Simulation summary

| Compound | Symmetry | Case | Functional | Remark | Result |
|---|---|---|---|---|---|
| amorphous indium gallium zinc oxide with an atomic ratio of In:Ga:Zn = 2:1:1 | - | In atom (bonded to 5 O at 2.05 to 2.23 Å), defect-free, melt-quenched sample 1 | HSE06 on r2SCAN geometries | such values missed their lab check, which had only other elements; a learned potential made the glass | quadrupole coupling C_Q of ¹¹⁵In -266 MHz |
| H/Si(110) (1 H on each first-layer Si) | - | reaction SiH4 → SiH3* + H* (opening one of the surface's Si-Si bonds), 1.25 nm² periodic slab model | HSE06-D3(BJ)//r2SCAN+rVV10 | r2SCAN+rVV10 missed its lab check on barriers | activation barrier (from the adsorbed state) 2.57 eV; transition-state energy (relative to the separated reactants) 2.35 eV |
| gas-phase reaction Al(CH3)3 + Si(OH)(NH2)3 → Al(OSi(NH2)3)(CH3)2 + CH4 | - | second reactant: a molecular model of a silanol on nitride; surface modeled: silicon nitride | r2SCAN-D4//ωB97X-D3(BJ) | not checked against measurements | activation enthalpy at 298 K (from separated reactants, singlet path) -49.6 kJ/mol |
| 1,2,4-triazole adsorbed on amorphous SiO2 with 4.1 F per nm² | - | coverage 0.69 per nm², intact | r2SCAN+rVV10 | one small patch, and a learned potential made the glass; the surface is metastable, as it has a lower form | deformation energy of the surface 1.13 eV; deformation energy of the adsorbate 0.04 eV; interaction energy of the deformed adsorbate and surface -1.81 eV; nonlocal dispersion term of the adsorption energy -0.24 eV |
| hafnium silicide (Hf$_{2}$Si) | I4/mcm, tetragonal | V_Hf-V_Si divacancy | RPBE | the same calculation in r2SCAN missed its lab check on diffusion in compounds; a lower path may exist | migration barrier (in the basal plane) 1.54 eV; activation energy of diffusion, formation plus migration (in the basal plane, stoichiometric crystal at 300 °C) 7.12 eV |
| gas-phase dissociative attachment (e + MoBr$_{2}$(CO)$_{3}$ → CO + MoBr$_{2}$(CO)$_{2}$⁻) | - | - | PBE0-D3(BJ)//ωB97X-D3(BJ) | not checked against measurements; a ground state's spin is unsure | thermochemical threshold energy at 0 K -1.81 eV |
| the gas-phase dissociative electron attachment e⁻ + PtS2 → PtS⁻ + S | - | - | ωB97M-V//ωB97X-D3(BJ) | not checked against measurements; spin-contaminated | thermochemical threshold energy at 0 K 1.12 eV |
| aqueous cleavage of the Si-O bond of SiF3-OB(OH)3⁻ (a cluster model of borosilicate glass) by acid hydrolysis with H3O⁺ | - | 3 additional explicit water molecules, 1 M etchant, associative mechanism | B3LYP-D4/C-PCM | this method missed its lab check | Gibbs energy rise at 25 °C (between the two points that set ωB97M-V's barrier) 28.1 kJ/mol |
| hydroxylated α-Al$_{2}$O$_{3}$(0001) slab bearing 15.3 bridging OH per square nanometer of surface | - | band of the O-H stretch of hydrogen-bonded OH bonded to two Al and Hf (2 modes per cell) at the reacting site after the step O-H* + HfI4 → O-HfI3* + HI, slab model with a cell area of 1.4 nm² | PBEsol | the product may have lower forms | mean length of the stretching bonds 1.004 Å |
| the reaction CH3NH2* → CH3NH* + H* on Ru(10-15) | - | - | RPBE//rev-vdW-DF2 | - | activation barrier from the adsorbed reactant 0.90 eV; energy of the transition state relative to the gas-phase reactant 0.04 eV |
| beta-Si3N4 | P63/m | Y on Si's site, net spin 1 μB at charge -2 and 0 μB at charge -3, in a metastable form at charge -2 | r²SCAN | one charge is never the lowest (negative U); such energies were too low in their lab check | vertical photoionization energy (electron release from charge -3) 2.49 eV; vertical emission energy if radiative (hole capture at charge -3) 2.49 eV |
| AlB2-type CaGa$_{2}$ | - | r2SCAN-relaxed structure | HSE06 + Boltzmann transport with a constant mean free path | the same calculation in r2SCAN missed its lab check; the lattice has imaginary phonons at 295 K in one or more functionals; a component's sign depends on the scattering that is assumed | ordinary weak-field Hall coefficient at 295 K (negative if electron-like) (field along a) 0.247 ×10⁻¹⁰ m³/C; ordinary weak-field Hall coefficient at 295 K (negative if electron-like) (field along c) 8.61 ×10⁻¹⁰ m³/C; ordinary weak-field Hall coefficient at 295 K (negative if electron-like) (averaged over directions) 3.04 ×10⁻¹⁰ m³/C |